DFT results

transition-state theory on HSE06-D3(BJ)//r2SCAN+rVV10 run on methylated amorphous SiO₂ with 2.8 × 10¹⁴ Si-CH₃/cm² and 1.4 × 10¹⁴ OH/cm² (SiOCH model), bis(ethylcyclopentadienyl)ruthenium adsorbed on a full inhibitor layer of HCOOH (bound by HCOOH + OH* → CHO2* + H2O; 1.4 per nm²), surface cell area 1.45 nm², p = 10 Pa (remark: not checked against measurements; one patch of a glass that a learned potential made; the slab may have a lower form; with estimated vibrations) finished: log10 of the equilibrium fractional coverage by the intact molecule at 250 °C, ignoring reactions = -7.7